Calculated properties

Co5Pt7 (No. 8), iron atom occupying a cobalt lattice site (site 4 of 5), substitution level 1/15 | DFT-r2SCAN | D(E) averaged from about 0.4 eV below to about 0.4 eV above E_F: 0.801 states/eV per atom | spin polarization ratio near the Fermi energy: -45.52 % | net μ_spin per cell: 38.42 Bohr magnetons | maximum atom-resolved spin moment: 3.270 Bohr magnetons
SrCO3 (No. 44), neutral oxygen vacancy (3-fold site), calculated in a cell of 30 atoms | DFT (LDA) | theoretical largest E_g near the Fermi energy: 3.196 eV | theoretical electronic gap between occupied and empty levels: 3.196 eV
(11-20) Cd2SnS2Se surface (No. 156), 9.9 Å thick | r2SCAN+D3(BJ) | ionization energy: 4.69 eV
(100) MnAu3 surface (No. 139), 6.0 Å thick | DFT (LDA) | D(E) averaged from about 0.2 eV below to about 0.2 eV above E_F: 0.464 states/eV per atom | maximum atom-resolved spin moment: 4.276 Bohr magnetons
TiCoSi (No. 189), silver atom occupying a silicon lattice site (next to 3 Co and 6 Ti), substitution level 1/9 | DFT-HSE06 (remark: doubtful: the average over energy may be far from the value at the Fermi level itself, and can even change the other way) | D(E) averaged from about 0.4 eV below to about 0.4 eV above E_F: 0.290 states/eV per atom
Cs2SnBrI3 (Immm) | DFT-PBEsol | heat of formation: -1.35 eV atom⁻¹
(010) Ga2AlB2As5 surface (No. 8), 3.7 Å thick | DFT-r2SCAN | E_surf: 0.60 J/m²
(001) Ti2Rh surface (No. 63), 6.5 Å thick | r2SCAN+D3(BJ)-ATM | work function φ: 4.37 eV
CsSnSb (No. 12), neutral cesium vacancy, vs. pure elements, 36 atoms/cell | DFT (LDA) (remark: doubtful: it includes the strain energy of another functional's geometry) | defect formation enthalpy ΔH_f: 1.78 eV
MnFeAl2 (No. 225), neutral iron-on-aluminum antisite, calculated in a cell of 32 atoms | DFT-r2SCAN | mean outward relaxation of the nearest neighbours around the defect: -0.003 Å | maximum atomic displacement in the host lattice: 0.023 Å
BiSe2 (No. 2), silicon atom occupying a bismuth lattice site, substitution level 1/12 | rev-vdW-DF2 (remark: doubtful: it includes the strain energy of another functional's geometry) | substitution energy: 1.05 eV
ordered Hf0.375Zr0.625N (No. 156) | PET-MAD-S 1.6 (machine-learned potential) | incompressibility: 230 GPa
(101) YTi2Rh3 surface (No. 123), 8.8 Å thick | DFT-HSE06 | theoretical band gap: 0.00 eV
HgAl3GaSb4Te (Pm) | SevenNet-l3i5 (machine-learned potential) | heat of formation: -0.17 eV atom⁻¹
VCo3Se4 (No. 215) | BEEF-vdW | Poisson's ratio (Hill): 0.322
Sc2NiGa, slab cut parallel to the (110) plane, roughly 9 angstroms thick, using the ordered phase's crystallographic axes, outermost nickel atoms replaced by copper | DFT-HSE06 | work function φ: 3.83 eV